Fe$_{2}$Rh$_{3}$Si [P4/nmm, #129] by DFT (r2SCAN) -> magnetic moment 1.39 μB per atom
Al$_{3}$CrRu [P3m1, #156] by DFT (r2SCAN) -> magnetic moment 0.00 μB per atom
Ni3GaAs3 [R-3m] by r2SCAN+rVV10 -> magnetic moment 0.00 μB per atom
ordered Hf$_{0.75}$Ti$_{0.25}$C [Pm-3m, #221] by DFT (r2SCAN) -> magnetic moment 0.00 μB per atom
Co$_{3}$N$_{5}$W [P6$_{3}$mc, #186] by DFT (r2SCAN) (remark: the magnetic order is undecided) -> magnetic moment 0.12 μB per atom
Be$_{4}$P$_{4}$Si [P-42m, #111] by SCAN -> magnetic moment 0.00 μB per atom
B3Se [P-3m1] by r2SCAN+rVV10 -> magnetic moment 0.00 μB per atom
ordered MnSn$_{0.5}$Si$_{0.5}$O$_{3}$ [I2$_{1}$2$_{1}$2$_{1}$, #24] by r2SCAN+U+rVV10 -> magnetic moment 0.00 μB per atom
O$_{2}$Si [I-43m, #217] by DFT (r2SCAN) -> magnetic moment 0.00 μB per atom
MgPdSi$_{2}$Sr$_{4}$ [I4/mcm, #140] by DFT (r2SCAN) -> magnetic moment 0.00 μB per atom
BGaMn$_{3}$ [Pm-3m, #221] by DFT (r2SCAN) -> magnetic moment 1.93 μB per atom
AgFeHg$_{2}$Te$_{4}$ [I-42m, #121] by r2SCAN+rVV10 -> magnetic moment 0.00 μB per atom
Cl$_{2}$Cs$_{2}$O$_{8}$ [Cmmm, #65] by DFT (r2SCAN) (remark: the magnetic order is undecided) -> magnetic moment 0.08 μB per atom
Al$_{2}$Co$_{3}$Ga$_{2}$ [R-3m, #166] by DFT (r2SCAN) -> magnetic moment 0.00 μB per atom
As$_{2}$Ba$_{2}$Mn$_{2}$Te$_{3}$Zn$_{2}$ [I-4m2, #119] by hybrid DFT (HSE06) -> magnetic moment 0.00 μB per atom
LaNi$_{2}$Te$_{5}$Y [P4mm, #99] by r2SCAN+rVV10 -> magnetic moment 0.00 μB per atom